DFT results

We ran r2SCAN on a (331)-oriented surface of fluorite-type PtAl₂ in #225 and found that its work function is 4.45 eV.
When orthorhombic HfTi₂N₃ in #71 (pair: Hf Ti) is calculated with a learned potential, the lowest two-atom swap energy from a machine-learned potential (MLIP-relaxed cells, no DFT relaxation) is -0.01 eV and the E(lowest other ordering) − E(crystal) from an ML potential (ML-relaxed cells without DFT relaxation, smallest cells only unless clearly negative in another) is -5 meV per atom.
When BaSrLuBiO6 in Pc is calculated with G0W0 with the Bethe-Salpeter equation (from r²SCAN) (remark: estimated for the indirect exciton, with the direct one at 3.51 eV), the theoretical optical energy gap from BSE on top of G0W0 is 3.22 eV.
When tetragonal Y₄MgCdGe₄ in #127 is calculated with r2SCAN, the mean energy for a set of vacant lattice sites is 1.64 eV.
We ran r²SCAN+D4 on monoclinic GeSi₂As₃ in #12 and found that its incompressibility is 31 GPa.
We ran r²SCAN, against HSE06's band edges on Bi on Mo's site in Al2Mo3O12 in Pbcn and found that its EC − ED is 3.07 eV, its acceptor charge transition level referenced to the VBM is 2.21 eV and its distance of the deepest charge transition level from the closer band edge is 2.21 eV.
We ran r2SCAN on tetragonal CsZn₄P₃ in #123 and found that its formation energy from the elements is -0.42 eV per atom.
We ran r²SCAN+rVV10 on orthorhombic ZrIrSi in #62 and found that its formation energy from the elements is -1.20 eV per atom.